At the ωB97X-D3(BJ) level, the gas-phase ligand exchange Ni(acac)2 + SiH(CH3)3 → NiH(acac) + Si(CH3)3(OC(CH3)(CHC(CH3)(O))) (acac: acetylacetonate) (remark: a ground state's spin is unsure) shows an entropy of reaction at 298 K and 1 bar of 29.5 J/(mol K) and a change in zero-point energy on reaction of -5.7 kJ/mol.

According to ωB97X-D3(BJ), the reaction of W(NH₂)Cl₄ with NH₃ to form W(NH₂)₂Cl₃ and HCl in the gas phase has an entropy of reaction at 298 K and 1 bar of -9.7 J/(mol K) and a change in zero-point energy on reaction of -6.2 kJ/mol.

At the ωB97X-D3(BJ) level, the reaction of Pt(CH₃)(NH₂)(CO)₂ with NH₃ to form Pt(NH₂)₂(CO)₂ and CH₄ in the gas phase shows an entropy of reaction at 298 K and 1 bar of -19.9 J/(mol K) and a change in zero-point energy on reaction of 0.4 kJ/mol.

According to ωB97X-D3(BJ), the gas-phase abstraction Si(CH3)3(N(CH3)2) + Br → Si(CH2)(CH3)2(N(CH3)2) + HBr has an entropy of reaction at 298 K and 1 bar of 31.2 J/(mol K) and a change in zero-point energy on reaction of -19.6 kJ/mol.

At the ωB97X-D3(BJ) level, the gas-phase reaction MoOCl4 + Si(NH2)(OSiH3)3 → MoO(NH2)Cl3 + SiCl(OSiH3)3 (second reactant: a molecular model of an amino group on oxide; surface modeled: silicon oxynitride) shows an entropy of reaction at 298 K and 1 bar of 19.0 J/(mol K).

According to ωB97X-D3(BJ), the gas-phase protolysis Ti(N(CH3)2)2Cl2 + CH3OH → Ti(N(CH3)2)(CH3O)Cl2 + HN(CH3)2 has an entropy of reaction at 298 K and 1 bar of 8.2 J/(mol K) and a change in zero-point energy on reaction of 2.6 kJ/mol.

At the ωB97X-D3(BJ) level, the gas-phase ligand-exchange reaction ReCl₅ + AlI₃ → ReCl₄I + AlClI₂ shows an entropy of reaction at 298 K and 1 bar of 19.0 J/(mol K) and a change in zero-point energy on reaction of -0.3 kJ/mol.

According to ωB97X-D3(BJ), the gas-phase abstraction Ir(EtCp)(CO)2 + Cl → Ir(cyclo[C(CHCH3)CHCHCHCH])(CO)2 + HCl has an entropy of reaction at 298 K and 1 bar of 37.5 J/(mol K) and a change in zero-point energy on reaction of -19.8 kJ/mol.

According to ωB97X-D3(BJ), the gas-phase reaction MoOCl4 + SiH(OSiH3)3 → MoH(O)Cl3 + SiCl(OSiH3)3 (second reactant: a molecular model of a hydride; surface modeled: silica) has an entropy of reaction at 298 K and 1 bar of 27.4 J/(mol K).

According to ωB97X-D3(BJ), the gas-phase ligand-exchange reaction Ti(CH₃)I₃ + Al(CH₃)₃ → Ti(CH₃)₂I₂ + Al(CH₃)₂I has an entropy of reaction at 298 K and 1 bar of 20.6 J/(mol K) and a change in zero-point energy on reaction of -1.5 kJ/mol.

According to ωB97X-D3(BJ), the gas-phase ligand-exchange reaction TaH₂(CH₃)Cl₂ + SiH₄ → TaH₃Cl₂ + SiH₃CH₃ has an entropy of reaction at 298 K and 1 bar of 13.2 J/(mol K) and a change in zero-point energy on reaction of 3.1 kJ/mol.

According to ωB97X-D3(BJ), the gas-phase ligand-exchange reaction WOF₄ + Al(C₂H₅)₃ → WO(C₂H₅)F₃ + Al(C₂H₅)₂F has an entropy of reaction at 298 K and 1 bar of 17.0 J/(mol K) and a change in zero-point energy on reaction of 2.8 kJ/mol.

According to ωB97X-D3(BJ), gas-phase protolytic ligand exchange between ScCl₃ and CH₃C(O)OH forming Sc(CH₃C(O)O)Cl₂ and HCl has an entropy of reaction at 298 K and 1 bar of -27.8 J/(mol K) and a change in zero-point energy on reaction of -11.7 kJ/mol.

At the ωB97X-D3(BJ) level, the reaction of BBrF₂ with HF to form BF₃ and HBr in the gas phase shows an entropy of reaction at 298 K and 1 bar of -7.8 J/(mol K) and a change in zero-point energy on reaction of -2.7 kJ/mol.

According to ωB97X-D3(BJ), the gas-phase reaction Ru(C2H5)Cp(CO)2 + Si(OH)2(OSiH3)2 → Ru(OSi(OH)(OSiH3)2)Cp(CO)2 + C2H6 (second reactant: a molecular model of a geminal silanol; surface modeled: silica) has an entropy of reaction at 298 K and 1 bar of -47.9 J/(mol K) and a change in zero-point energy on reaction of -0.2 kJ/mol.

According to ωB97X-D3(BJ), the reaction of SiHCl(CH₃)₂ with HCl to form SiHCl₂CH₃ and CH₄ in the gas phase has an entropy of reaction at 298 K and 1 bar of -5.9 J/(mol K) and a change in zero-point energy on reaction of 7.8 kJ/mol.

According to ωB97X-D3(BJ), the gas-phase insertion RhH(CO)4 + SiCl2 → Rh(SiHCl2)(CO)4 has an entropy of reaction at 298 K and 1 bar of -175.8 J/(mol K) and a change in zero-point energy on reaction of 7.5 kJ/mol.

According to ωB97X-D3(BJ), the gas-phase ligand exchange RhHCl2 + SiH4 → RhH2Cl + SiH3Cl has an entropy of reaction at 298 K and 1 bar of -0.2 J/(mol K) and a change in zero-point energy on reaction of 5.6 kJ/mol.

At the ωB97X-D3(BJ) level, the gas-phase reaction Hf(CH3)2Cp2 + Si(NH2)4 → Hf(CH3)2(NH2)Cp + Si(NH2)3(cyclo[CHCHCHCHCH]) (second reactant: a molecular model of an amino group; surface modeled: silicon nitride) shows an entropy of reaction at 298 K and 1 bar of 69.7 J/(mol K) and a change in zero-point energy on reaction of -15.5 kJ/mol.

According to ωB97X-D3(BJ), the gas-phase protolysis Ta(CH3)3Cl2 + CH3C(O)OH → Ta(CH3C(O)O)(CH3)3Cl + HCl has an entropy of reaction at 298 K and 1 bar of -36.2 J/(mol K) and a change in zero-point energy on reaction of -8.9 kJ/mol.

According to ωB97X-D3(BJ), the gas-phase protolysis Ru(acac)2(CO)2 + CH3CH(CH3)OH → Ru(CH3CH(CH3)O)(acac)(CO)2 + Hacac (Hacac: acetylacetone (enol), acac: acetylacetonate) has an entropy of reaction at 298 K and 1 bar of 18.4 J/(mol K) and a change in zero-point energy on reaction of -2.3 kJ/mol.

According to ωB97X-D3(BJ), the gas-phase ligand-exchange reaction Ni(CH₂CHCH₂)₂ + GeH₄ → NiH(CH₂CHCH₂) + GeH₃CH₂CHCH₂ has an entropy of reaction at 298 K and 1 bar of 64.5 J/(mol K) and a change in zero-point energy on reaction of -0.8 kJ/mol.

According to ωB97X-D3(BJ), the reaction of Ga(CH₃)I₂ with HI to form GaI₃ and CH₄ in the gas phase has an entropy of reaction at 298 K and 1 bar of -30.8 J/(mol K) and a change in zero-point energy on reaction of 10.8 kJ/mol.

According to ωB97X-D3(BJ), the gas-phase abstraction Ru(acac)3 + OH → Ru(CH3C(O)CHC(CH2)O)(acac)2 + H2O (acac: acetylacetonate) has an entropy of reaction at 298 K and 1 bar of 4.1 J/(mol K) and a change in zero-point energy on reaction of -1.5 kJ/mol.

At the ωB97X-D3(BJ) level, the reaction of Ta(NH₂)₂Cl₃ with NH₃ to form Ta(NH₂)₃Cl₂ and HCl in the gas phase shows an entropy of reaction at 298 K and 1 bar of -6.0 J/(mol K) and a change in zero-point energy on reaction of -8.6 kJ/mol.

According to ωB97X-D3(BJ), the reaction of Ta(OH)₃Br₂ with H₂O to form Ta(OH)₄Br and HBr in the gas phase has an entropy of reaction at 298 K and 1 bar of -8.5 J/(mol K) and a change in zero-point energy on reaction of -7.8 kJ/mol.

At the ωB97X-D3(BJ) level, the gas-phase reaction MoCp2 + SiH3NHSiH3 → MoH(N(SiH3)2)Cp2 (second reactant: a molecular model of an imide bridge; surface modeled: silicon nitride) shows an entropy of reaction at 298 K and 1 bar of -219.4 J/(mol K) and a change in zero-point energy on reaction of 11.0 kJ/mol.

According to ωB97X-D3(BJ), the silylation channel of the gas-phase ReCl₅ + SiH₂Cl₂ reaction leading to Re(SiHCl₂)Cl₄ + HCl (remark: an atom bridges the metal and another atom in the product) has an entropy of reaction at 298 K and 1 bar of -7.1 J/(mol K) and a change in zero-point energy on reaction of -5.4 kJ/mol.

According to ωB97X-D3(BJ), the gas-phase ligand exchange Ti(N(CH3)2)3Cp + Zn(C2H5)2 → Ti(N(CH3)2)2(C2H5)Cp + Zn(N(CH3)2)(C2H5) has an entropy of reaction at 298 K and 1 bar of 5.0 J/(mol K) and a change in zero-point energy on reaction of -0.6 kJ/mol.

At the ωB97X-D3(BJ) level, the reaction of Ta(CH₃O)Cl₄ with CH₃OH to form Ta(CH₃O)₂Cl₃ and HCl in the gas phase shows an entropy of reaction at 298 K and 1 bar of -27.6 J/(mol K) and a change in zero-point energy on reaction of -9.2 kJ/mol.

At the ωB97X-D3(BJ) level, the gas-phase oxidative addition Ru(CH2CHCHCH2)(CO)2 + CH3CH2I → Ru(CH2CHCHCH2)(C2H5)I(CO)2 (remark: the path may end in a higher isomer of the product) shows an entropy of reaction at 298 K and 1 bar of -183.5 J/(mol K) and a change in zero-point energy on reaction of 5.8 kJ/mol.

According to ωB97X-D3(BJ), the gas-phase protolysis MoO2Br2 + PH3 → MoO2(PH2)Br + HBr has an entropy of reaction at 298 K and 1 bar of 4.1 J/(mol K) and a change in zero-point energy on reaction of -4.6 kJ/mol.